Relaxed structures from a DFT study of Au on Al's site at the Al core of the 30° Shockley partial in AlSb (F-43m)

They can include metastable forms and reference structures, such as a clean host or a free molecule. Learned potentials proposed many of the starting structures, and made any amorphous part.

The defect in the dipole's cell (Al287AuSb288, charge -2), relaxed in r2SCAN:
576
Lattice="23.3494 -21.4254 1.0394 22.1577 21.4254 -0.9375 0 0 17.4789" pbc="T T T"
Sb 13.61 10.24 -0.402
Al 16.149 11.128 -0.268
Al 31.299 11.163 -0.322
Sb 18.73 6.682 -0.212
Sb 26.317 6.674 -0.164
Al 21.257 7.566 -0.171
Al 28.833 7.563 -0.218
Sb 21.231 10.242 -0.191
Sb 28.797 10.234 -0.231
Al 23.757 11.131 -0.181
Sb 16.175 13.81 -0.247
Al 18.714 14.699 -0.166
Al 26.283 14.704 -0.175
Sb 23.881 3.11 -0.08
Al 18.792 4.006 -0.139
Al 26.394 4.001 -0.096
Sb 23.761 13.806 -0.148
Sb 18.776 17.375 -0.083
Sb 26.318 17.378 -0.095
Al 16.518 0.437 0.034
Al 21.317 18.28 -0.045
Sb 14.045 -0.468 0.059
Sb 29.208 -0.448 0.094
Al 24.017 0.437 0.053
Al 31.763 0.461 0.051
Al 14.108 -3.143 0.272
Al 29.286 -3.125 0.276
Sb 31.909 -7.572 0.427
Sb 34.473 -3.922 0.433
Al 11.684 -6.809 0.499
Al 34.44 -6.623 0.527
Sb 11.67 -4.181 0.503
Sb 9.141 -7.612 0.651
Al 6.674 -3.124 0.792
Al 37.047 -3.055 0.841
Sb 6.758 -0.441 1.005
Al 4.29 0.463 1.049
Sb 37.132 -0.403 1.142
Sb 44.861 -0.465 1.163
Al 42.371 0.446 1.21
Sb 4.61 3.132 1.32
Al 7.188 3.986 1.412
Sb 7.24 6.674 1.501
Al 37.65 4.154 1.607
Sb 37.656 6.801 1.651
Al 9.792 7.533 1.694
Sb 12.43 3.054 1.816
Al 32.592 7.635 1.812
Sb 32.57 10.292 1.836
Al 12.341 11.161 1.759
Al 14.954 3.986 1.946
Sb 14.909 6.671 1.865
Sb 17.427 10.244 1.931
Sb 35.188 3.326 1.954
Al 30.165 4.007 2.034
Sb 22.53 6.675 2.022
Sb 30.102 6.683 1.958
Al 17.442 7.564 1.958
Al 25.05 7.562 2.019
Sb 25.017 10.234 2.001
Al 19.96 11.131 1.99
Al 27.535 11.125 1.961
Sb 19.975 13.809 2.021
Sb 27.527 13.793 1.994
Al 22.506 14.701 2.046
Sb 20.081 3.116 2.068
Sb 27.66 3.108 2.094
Al 22.6 4.001 2.09
Sb 22.557 17.376 2.131
Al 25.085 18.285 2.114
Sb 10.366 -0.653 2.167
Sb 25.312 -0.457 2.235
Al 12.752 0.407 2.223
Al 20.247 0.445 2.23
Al 27.822 0.436 2.212
Al 22.921 -17.393 2.349
Sb 17.75 -0.45 2.255
Sb 20.402 -18.298 2.376
Sb 22.992 -14.716 2.436
Al 22.997 -6.681 2.449
Sb 22.935 -4.009 2.377
Al 17.871 -3.121 2.389
Al 25.455 -3.128 2.39
Sb 32.816 -0.528 2.409
Al 18.005 -13.768 2.496
Al 25.521 -13.828 2.452
Sb 25.544 -11.15 2.482
Sb 17.994 -11.106 2.527
Al 28.077 -10.273 2.535
Al 20.508 -10.231 2.479
Sb 20.479 -7.562 2.461
Sb 28.065 -7.596 2.507
Al 15.422 -6.693 2.531
Sb 15.371 -4.024 2.463
Sb 30.559 -4.039 2.499
Al 30.597 -6.714 2.589
Al 33.106 -3.166 2.585
Au 35.125 0.73 2.632
Sb 33.164 -11.191 2.689
Al 12.942 -10.282 2.662
Sb 12.929 -7.629 2.688
Sb 35.709 -7.567 2.743
Al 10.4 -3.228 2.667
Al 7.881 -6.736 2.857
Sb 7.89 -4.081 2.934
Al 38.254 -6.694 2.962
Sb 38.303 -4.013 3.028
Al 40.863 -3.134 3.142
Sb 3.056 -0.457 3.227
Al 8.181 0.419 3.172
Sb 41.058 -0.457 3.348
Al 38.543 0.434 3.305
Al 0.569 0.454 3.283
Sb 8.491 3.077 3.596
Sb 38.828 3.107 3.723
Al 11.073 3.901 3.934
Sb 11.073 6.61 3.909
Al 36.37 7.637 3.855
Al 33.845 4.252 4.031
Sb 33.819 6.879 4.024
Al 13.607 7.544 4.025
Sb 13.611 10.243 3.97
Al 31.312 11.152 4.047
Al 28.835 7.575 4.145
Sb 28.801 10.244 4.137
Al 16.147 11.14 4.102
Sb 16.166 13.827 4.122
Sb 16.265 3.107 4.169
Sb 31.422 3.118 4.211
Al 18.79 4 4.233
Sb 18.728 6.677 4.158
Sb 26.323 6.675 4.202
Al 21.256 7.563 4.2
Sb 21.232 10.239 4.177
Al 23.758 11.13 4.189
Sb 23.766 13.805 4.22
Al 18.708 14.707 4.204
Al 26.29 14.703 4.195
Sb 23.877 3.11 4.287
Al 26.387 4.001 4.269
Sb 18.761 17.386 4.29
Sb 26.333 17.378 4.273
Al 21.302 18.284 4.325
Sb 21.535 -0.45 4.417
Al 16.453 0.437 4.418
Al 24.039 0.439 4.409
Sb 24.161 -18.293 4.529
Sb 13.957 -0.471 4.469
Sb 28.964 -0.476 4.464
Al 31.434 0.424 4.452
Al 19.164 -17.394 4.582
Al 26.704 -17.396 4.551
Sb 26.779 -14.717 4.639
Al 21.738 -13.82 4.63
Sb 24.257 -7.583 4.644
Al 19.208 -6.682 4.646
Sb 19.147 -4.012 4.576
Sb 26.726 -4.031 4.6
Al 14.099 -3.14 4.647
Al 21.656 -3.121 4.55
Al 29.251 -3.138 4.647
Sb 19.221 -14.714 4.664
Al 29.324 -13.843 4.715
Sb 29.355 -11.157 4.734
Sb 21.753 -11.143 4.662
Al 24.277 -10.258 4.665
Al 16.722 -10.236 4.722
Sb 16.696 -7.571 4.708
Al 26.784 -6.705 4.678
Sb 14.215 -11.138 4.826
Sb 31.904 -7.581 4.8
Sb 34.464 -3.966 4.82
Al 31.896 -10.275 4.852
Al 11.655 -6.722 4.872
Al 34.443 -6.66 4.908
Sb 11.617 -4.06 4.876
Sb 9.141 -7.613 5.021
Al 34.871 0.792 5.148
Al 6.7 -3.143 5.159
Al 37.021 -3.085 5.197
Sb 6.86 -0.463 5.329
Al 4.371 0.452 5.398
Sb 44.778 -0.457 5.54
Sb 37.242 -0.408 5.503
Al 42.271 0.452 5.582
Sb 4.627 3.126 5.685
Al 7.198 3.988 5.77
Al 37.592 4.076 5.913
Sb 7.245 6.675 5.865
Sb 37.62 6.738 6.009
Sb 35.078 3.262 6.137
Al 9.797 7.532 6.063
Al 12.344 11.156 6.135
Sb 12.412 3.051 6.188
Sb 14.905 6.662 6.237
Al 32.571 7.663 6.24
Sb 32.564 10.313 6.236
Al 14.947 3.975 6.321
Sb 30.086 6.696 6.332
Al 17.439 7.559 6.327
Sb 17.428 10.241 6.295
Al 27.536 11.122 6.334
Sb 20.086 3.115 6.438
Al 30.141 4.022 6.372
Sb 22.533 6.674 6.392
Al 25.053 7.56 6.387
Sb 25.018 10.232 6.371
Al 19.961 11.129 6.358
Sb 19.978 13.807 6.383
Sb 27.526 13.789 6.368
Al 22.509 14.701 6.411
Sb 27.642 3.111 6.466
Al 22.604 4 6.463
Sb 22.562 17.377 6.489
Al 25.09 18.286 6.475
Sb 17.768 -0.452 6.598
Sb 25.255 -0.465 6.635
Sb 32.896 -0.402 6.557
Al 12.649 0.403 6.635
Al 20.262 0.445 6.586
Al 27.743 0.438 6.635
Al 22.91 -17.394 6.725
Sb 20.384 -18.299 6.756
Sb 22.987 -14.716 6.808
Al 25.517 -13.824 6.824
Sb 20.467 -7.576 6.835
Al 22.985 -6.692 6.822
Sb 15.375 -4.027 6.827
Sb 22.922 -4.019 6.751
Al 17.874 -3.123 6.752
Al 25.44 -3.135 6.765
Al 17.973 -13.802 6.859
Sb 17.976 -11.132 6.897
Sb 25.546 -11.145 6.853
Al 28.081 -10.263 6.908
Al 20.493 -10.248 6.85
Sb 28.076 -7.581 6.877
Al 15.425 -6.695 6.897
Sb 30.576 -4.001 6.865
Al 33.107 -3.064 6.914
Al 12.94 -10.279 7.021
Sb 12.93 -7.627 7.022
Al 30.611 -6.686 6.958
Sb 33.166 -11.194 7.061
Sb 35.71 -7.573 7.126
Al 10.394 -3.237 7.127
Al 7.881 -6.742 7.23
Al 38.247 -6.676 7.334
Sb 7.883 -4.088 7.321
Sb 38.278 -3.983 7.415
Al 40.842 -3.123 7.515
Sb 10.422 -0.647 7.559
Sb 3.077 -0.454 7.555
Al 8.051 0.443 7.576
Al 0.586 0.455 7.61
Sb 40.944 -0.437 7.741
Al 38.417 0.505 7.828
Sb 8.469 3.088 7.97
Sb 38.755 3.159 8.107
Al 36.365 7.61 8.221
Al 11.064 3.894 8.311
Sb 11.069 6.605 8.282
Sb 13.613 10.238 8.342
Al 33.849 4.061 8.381
Sb 33.851 6.732 8.371
Al 13.604 7.54 8.396
Al 31.296 11.167 8.431
Sb 16.276 3.105 8.539
Sb 18.733 6.68 8.527
Al 28.827 7.567 8.527
Sb 21.233 10.24 8.547
Sb 28.795 10.237 8.513
Al 16.149 11.136 8.465
Sb 16.172 13.823 8.479
Sb 31.375 3.142 8.572
Al 18.796 4.004 8.603
Al 26.388 4.002 8.65
Sb 26.314 6.674 8.579
Al 21.261 7.564 8.57
Al 23.759 11.129 8.56
Sb 23.763 13.805 8.59
Al 18.713 14.706 8.565
Al 26.285 14.702 8.566
Sb 18.772 17.384 8.642
Sb 26.32 17.376 8.643
Al 31.575 0.484 8.704
Sb 23.877 3.108 8.664
Al 21.313 18.285 8.684
Sb 14.05 -0.468 8.802
Sb 21.504 -0.454 8.803
Sb 29.079 -0.455 8.791
Al 16.523 0.437 8.778
Al 24.004 0.436 8.806
Sb 24.169 -18.294 8.892
Al 19.127 -17.393 8.95
Al 26.711 -17.396 8.913
Sb 19.136 -4.015 8.948
Al 21.646 -3.125 8.924
Sb 19.204 -14.715 9.033
Sb 26.783 -14.716 9.004
Al 21.727 -13.823 8.998
Sb 21.751 -11.146 9.031
Al 24.276 -10.257 9.034
Sb 24.261 -7.581 9.013
Al 19.196 -6.687 9.018
Al 26.789 -6.697 9.046
Sb 26.735 -4.02 8.968
Al 14.11 -3.143 9.014
Al 29.262 -3.124 9.015
Al 29.329 -13.845 9.083
Sb 29.358 -11.157 9.103
Al 16.71 -10.251 9.091
Sb 16.684 -7.582 9.079
Sb 14.199 -11.152 9.193
Al 31.898 -10.266 9.22
Sb 31.907 -7.569 9.169
Al 11.685 -6.809 9.243
Sb 11.672 -4.182 9.245
Sb 34.453 -3.916 9.172
Al 34.438 -6.623 9.269
Sb 9.14 -7.608 9.399
Al 6.676 -3.126 9.531
Al 37.016 -3.057 9.617
Sb 6.759 -0.442 9.74
Al 4.291 0.463 9.779
Sb 44.823 -0.456 9.875
Al 42.323 0.454 9.906
Sb 37.155 -0.39 10.034
Sb 4.613 3.131 10.058
Al 7.19 3.987 10.15
Sb 7.242 6.676 10.24
Al 37.569 4.085 10.345
Sb 37.619 6.744 10.392
Al 9.794 7.535 10.433
Al 12.342 11.164 10.499
Sb 12.431 3.054 10.556
Sb 35.065 3.262 10.576
Sb 14.911 6.669 10.605
Al 32.591 7.624 10.568
Sb 32.572 10.282 10.584
Al 14.956 3.985 10.686
Sb 30.098 6.683 10.704
Al 17.443 7.564 10.694
Sb 17.429 10.245 10.662
Sb 25.017 10.233 10.745
Al 19.961 11.133 10.726
Al 27.536 11.122 10.708
Sb 27.526 13.791 10.737
Sb 20.086 3.115 10.812
Sb 27.658 3.108 10.841
Al 22.606 4 10.839
Al 30.16 4.009 10.79
Sb 22.533 6.674 10.766
Al 25.053 7.56 10.766
Sb 19.975 13.811 10.753
Al 22.505 14.704 10.78
Al 25.084 18.287 10.848
Sb 10.366 -0.654 10.916
Sb 32.73 -0.456 10.926
Sb 22.555 17.379 10.861
Sb 17.754 -0.451 11.001
Sb 25.309 -0.459 10.989
Al 12.752 0.407 10.963
Al 20.252 0.445 10.982
Al 27.816 0.436 10.974
Sb 20.38 -18.296 11.109
Al 22.907 -17.394 11.083
Sb 22.93 -4.015 11.119
Al 17.872 -3.123 11.13
Al 25.45 -3.131 11.135
Sb 22.986 -14.717 11.172
Al 17.972 -13.802 11.236
Al 25.517 -13.827 11.19
Sb 25.544 -11.149 11.222
Al 20.494 -10.246 11.219
Sb 20.471 -7.574 11.201
Sb 28.07 -7.588 11.246
Al 22.989 -6.688 11.19
Sb 15.372 -4.026 11.204
Sb 30.561 -4.018 11.237
Sb 17.977 -11.132 11.266
Al 28.078 -10.267 11.275
Al 15.422 -6.697 11.272
Al 30.602 -6.696 11.329
Al 33.087 -3.086 11.295
Sb 33.165 -11.189 11.428
Al 12.943 -10.289 11.404
Sb 12.93 -7.635 11.429
Al 10.399 -3.23 11.408
Al 35.052 0.718 11.373
Sb 35.712 -7.561 11.483
Al 7.88 -6.736 11.603
Al 38.261 -6.7 11.699
Sb 7.889 -4.081 11.676
Sb 38.317 -4.02 11.772
Al 40.88 -3.141 11.881
Al 8.177 0.42 11.911
Sb 3.05 -0.455 11.951
Al 0.562 0.458 11.996
Sb 41.135 -0.471 12.096
Al 38.644 0.408 12.165
Sb 8.49 3.077 12.335
Sb 38.801 3.103 12.47
Sb 11.073 6.61 12.648
Al 36.372 7.62 12.601
Al 11.072 3.901 12.673
Sb 13.611 10.242 12.708
Al 33.881 4.179 12.79
Sb 33.836 6.818 12.759
Al 13.606 7.544 12.764
Al 16.151 11.13 12.836
Al 31.317 11.141 12.795
Sb 16.265 3.106 12.909
Sb 18.727 6.679 12.897
Al 21.254 7.565 12.939
Al 28.845 7.566 12.901
Sb 21.23 10.242 12.916
Sb 28.804 10.237 12.883
Al 23.755 11.132 12.929
Sb 16.175 13.812 12.855
Al 18.713 14.7 12.942
Al 26.286 14.705 12.934
Sb 23.891 3.109 13.036
Sb 31.44 3.106 12.958
Al 18.79 4.002 12.973
Al 26.404 3.995 13.027
Sb 26.329 6.67 12.95
Sb 23.762 13.808 12.958
Sb 18.772 17.376 13.029
Sb 26.328 17.381 13.011
Al 21.311 18.282 13.062
Sb 13.955 -0.472 13.209
Sb 29.043 -0.462 13.2
Sb 21.552 -0.448 13.169
Al 16.452 0.437 13.159
Al 24.061 0.438 13.172
Al 31.543 0.413 13.156
Sb 24.157 -18.291 13.259
Al 19.142 -17.396 13.318
Al 26.702 -17.394 13.284
Sb 19.149 -4.013 13.317
Sb 26.735 -4.024 13.34
Al 21.659 -3.121 13.294
Sb 19.215 -14.716 13.402
Sb 26.781 -14.714 13.375
Al 21.733 -13.822 13.367
Sb 21.752 -11.144 13.4
Al 24.277 -10.256 13.403
Sb 16.696 -7.577 13.447
Sb 24.261 -7.58 13.383
Al 19.207 -6.684 13.386
Al 26.789 -6.699 13.417
Al 14.099 -3.141 13.386
Al 29.261 -3.128 13.391
Al 29.326 -13.838 13.453
Sb 29.36 -11.15 13.472
Al 16.72 -10.244 13.462
Sb 31.916 -7.565 13.536
Sb 34.482 -3.912 13.536
Sb 14.215 -11.152 13.566
Al 31.901 -10.263 13.589
Al 11.655 -6.725 13.611
Al 34.45 -6.619 13.635
Sb 11.616 -4.063 13.616
Sb 9.142 -7.621 13.765
Al 6.695 -3.14 13.898
Al 37.073 -3.103 13.967
Al 35.136 0.712 13.995
Sb 6.851 -0.46 14.065
Al 4.36 0.455 14.13
Sb 44.83 -0.461 14.274
Al 42.341 0.453 14.327
Sb 37.464 -0.477 14.385
Sb 4.622 3.128 14.42
Al 7.194 3.988 14.507
Sb 7.244 6.676 14.603
Al 37.619 4.081 14.688
Sb 37.637 6.742 14.758
Al 9.796 7.532 14.801
Sb 12.41 3.051 14.926
Sb 35.135 3.224 14.915
Al 12.341 11.163 14.868
Sb 14.903 6.663 14.976
Al 32.601 7.62 14.984
Sb 17.426 10.24 15.035
Sb 32.576 10.28 14.974
Al 14.944 3.976 15.059
Al 30.191 3.995 15.143
Sb 22.532 6.676 15.131
Sb 30.108 6.673 15.081
Al 17.437 7.559 15.066
Al 25.053 7.562 15.127
Sb 25.015 10.234 15.11
Al 19.959 11.128 15.098
Al 27.535 11.123 15.074
Sb 19.977 13.805 15.126
Sb 27.523 13.791 15.106
Sb 20.086 3.117 15.177
Sb 27.68 3.105 15.221
Al 22.604 4.002 15.202
Al 22.507 14.701 15.152
Sb 22.561 17.377 15.232
Al 25.089 18.288 15.217
Sb 17.768 -0.452 15.337
Sb 33.007 -0.391 15.297
Al 20.262 0.447 15.325
Sb 25.325 -0.455 15.387
Al 12.645 0.404 15.372
Al 27.841 0.433 15.396
Sb 20.388 -18.292 15.485
Al 22.912 -17.39 15.458
Sb 22.992 -14.712 15.543
Sb 22.933 -4.011 15.492
Al 17.874 -3.123 15.491
Al 25.454 -3.128 15.507
Al 17.984 -13.796 15.603
Al 25.521 -13.82 15.561
Sb 17.983 -11.127 15.637
Sb 25.55 -11.141 15.59
Al 28.085 -10.258 15.646
Al 20.499 -10.242 15.59
Sb 20.474 -7.57 15.574
Sb 28.084 -7.576 15.615
Al 15.425 -6.697 15.635
Al 22.992 -6.685 15.561
Sb 15.375 -4.028 15.566
Sb 30.598 -3.994 15.6
Al 30.619 -6.679 15.695
Al 33.132 -3.052 15.658
Sb 33.165 -11.192 15.797
Al 12.942 -10.283 15.758
Sb 12.93 -7.631 15.76
Sb 35.709 -7.564 15.855
Al 10.391 -3.238 15.863
Al 7.878 -6.741 15.967
Al 38.26 -6.713 16.075
Sb 7.879 -4.086 16.058
Sb 38.314 -4.04 16.16
Al 40.866 -3.138 16.26
Sb 10.414 -0.646 16.285
Sb 3.086 -0.454 16.3
Al 8.042 0.444 16.314
Al 0.599 0.456 16.362
Sb 41.095 -0.462 16.501
Al 38.61 0.473 16.62
Sb 8.465 3.089 16.708
Sb 38.808 3.154 16.861
Sb 11.066 6.604 17.021
Al 36.377 7.623 16.962
Al 11.062 3.894 17.05
Sb 33.881 6.7 17.128
Al 13.601 7.542 17.134
Al 33.946 4.014 17.188
Sb 16.272 3.106 17.277
Sb 31.453 3.116 17.345
Sb 21.513 -0.45 17.535
Sb 24.168 -18.291 17.628
Al 19.157 -17.382 17.695
Al 26.71 -17.395 17.651
Sb 26.784 -14.716 17.743
Al 21.742 -13.814 17.738
Sb 19.139 -4.011 17.686
Sb 26.753 -4.011 17.707
Al 21.65 -3.121 17.661
Sb 19.225 -14.703 17.775
Al 29.329 -13.845 17.821
Sb 29.359 -11.157 17.841
Sb 21.761 -11.137 17.77
Al 16.716 -10.244 17.831
Al 24.284 -10.25 17.772
Sb 16.688 -7.575 17.818
Sb 24.271 -7.572 17.751
Al 19.2 -6.682 17.756
Al 26.799 -6.69 17.784
Sb 14.204 -11.141 17.931
Al 31.898 -10.268 17.958
